Calculated properties

Formula  Space group  Case  Method  Free-carrier plasma frequency ωp [eV]
cubic Th₂MgTe  Fm-3m, cubic  wavelength: 633, thickness: 10  PBEsol, from the optical spectrum  3.85
orthorhombic ScAlGe  Cmcm, orthorhombic  wavelength: 250, thickness: 10  PBEsol, from the optical spectrum  3.93
orthorhombic Mg₂Cu  Pnma, orthorhombic  wavelength: 633, thickness: 10  r2SCAN, from the optical spectrum  7.20
trigonal NiAuSb₂  P-3m1, trigonal  -  r2SCAN, from the optical spectrum  5.97